First-principles data

## tetragonal RbNaClI(110) surface (P4mm), 6.5 Å thick film
DFT-PBE results
surface energy: 0.09 J/m²

## orthorhombic ordered Hf0.75Zr0.25Al3 (Amm2)
DFT-PBE results
volume: 17.3 Å³ per atom

## Pd2InSb (Pmn21), (100) surface, 5.9 Å film
DFT-PBEsol results
density of states within about 0.2 eV of the Fermi level: 0.557 states/eV per atom

## rhombohedral In2GaAlO6 (R3), Li_i[0], supercell size: 40 atoms, reference: pure elements
PET-OMat-S (machine-learned potential) results
defect formation energy: 0.10 eV

## α-gallium sesquioxide(0001) surface, 6.7 Å thick film
DFT-PBEsol results
theoretical smallest direct gap: 3.257 eV
measured: bulk Ga2O3 (corundum, R-3c): smallest direct gap 5.32 eV

## tetragonal MgIn(110) surface (P4/mmm), 9.3 Å thick film
DFT (LDA) results
work function: 4.16 eV

## LaYO3 (R32), (10-10) surface, 5.2 Å film
HSE06@PBE results
theoretical band gap: 3.70 eV

## rhombohedral PbZnSeTe (R3m), 2D sheet, 1 layer thick
DFT (LDA) results
remark: doubtful
ionization potential: 5.77 eV